First-principles data

Calculations on the etch step Br2(g) → Br (on a further Ge) + Br (on the site's own Ge), with the surface's Ge-Ge and Ge-Ge parted, and Ge-H formed (the first reaction of Br2 near the Ge-Ge chain bond of (*Ge)(*GeH)2GeH) on Ge(110) surface with each topmost Ge atom bonded to one H atom (supercell cross-section 1.36 nm²) with rev-vdW-DF2//r²SCAN+rVV10 (remark: r2SCAN+rVV10 missed its lab check on barriers; another bond may react more easily) yield a ΔE‡ relative to the adsorbed reactants of 0.69 eV, a TS energy relative to isolated reactants of 0.28 eV and a reverse barrier of 1.20 eV.

Calculations on the reaction O-WCl4* + NH3 → O-WCl3(NH2)* + HCl (co-reactant's ligand exchange; following O-H* + WCl5 → O-WCl4* + HCl; the grafted W is bonded to one O and one OH of the surface) on α-cristobalite SiO2(101) surface with a single-silanol density of 4.9 nm⁻² (periodic surface cell, 1.63 nm²) with r²SCAN+rVV10 (remark: this method missed its lab check on barriers; a lower path may exist; the saddle may be that of another motion) yield a forward reaction barrier from the adsorbed state of 1.67 eV, an ETS relative to separated reactants of -0.01 eV, a reverse reaction barrier relative to the adsorbed product state of 0.32 eV and an energetic span δE, max(Ej − Ei) with state j after state i, desorption included of 1.85 eV.

With r²SCAN+rVV10, we obtain for the reaction Ga-N-H* + SiH2Cl2 → Ga-N-SiH2Cl* + HCl (next cycle's ligand exchange; following N-H* + GaMe3 → N-GaMe2* + CH4 and then N-GaMe2* + NH3 → N-GaMe(NH2)* + CH4 and then N-GaMe(NH2)* + NH3 → N-Ga(NH2)2* + CH4; the grafted Ga is bonded to one N and one NH2 of the surface) on β-phase Si3N4(0001) at coverages of 6.0 NH2 nm⁻² and 6.0 NH nm⁻² (slab area 1.50 nm² per cell) (remark: this method missed its lab check on barriers; a higher saddle may lie on the way) a barrier height ΔE‡ referenced to the adsorbed reactant state of 1.10 eV, a TS energy relative to isolated reactants of -0.32 eV, a reverse barrier from an intermediate of 1.05 eV and an overall barrier height including desorption, max(Ej − Ei) over all states i and later states j of 1.36 eV.

Calculations on the reaction O-H* + ZrCl4 → O-ZrCl3* + HCl (first ligand exchange) on hydroxylated α-Al2O3(0001), with 5.1 terminal OH and 5.1 bridging OH per nm² (1.37 nm² cell) with HSE06-D3(BJ)//r²SCAN+rVV10 (remark: r2SCAN+rVV10 missed its lab check on barriers; other bonds change too) yield a barrier height ΔE‡ referenced to the adsorbed reactant state of 1.08 eV and an overall barrier height including desorption, max(Ej − Ei) over all states i and later states j of 1.24 eV.